Computed values

A Si dangling bond (backed by three Si, a centre of the Pb family) near the interface of SiO2 on Si0.75Ge0.25(110) strained to Si (0.8 Å into the Si0.75Ge0.25 from interface 2, Fermi level at the VBM of Si0.75Ge0.25, against H2 molecules) was studied in HISS (remark: one site in one model; not checked against measurements), where its defect formation energy with the hydrogen-passivated site as the starting structure, charge +1 equals 1.14 eV, its defect formation energy with the hydrogen-passivated site as the starting structure, charge 0 equals 1.16 eV and its defect formation energy with the hydrogen-passivated site as the starting structure, charge -1 equals 2.33 eV. Within hybrid DFT (HSE06), a Si₂Ge≡Ge• centre near the SiO2/relaxed Si0.5Ge0.5(001) interface (0.9 Å into the Si0.5Ge0.5 from interface 1, Fermi level at the VBM of Si0.5Ge0.5, against H2 molecules) (remark: one site in one model; not checked against measurements) is found to have a defect formation energy with the hydrogen-passivated site as the starting structure, charge +1 of 1.40 eV, a defect formation energy with the hydrogen-passivated site as the starting structure, charge 0 of 1.00 eV and a defect formation energy with the hydrogen-passivated site as the starting structure, charge -1 of 1.30 eV.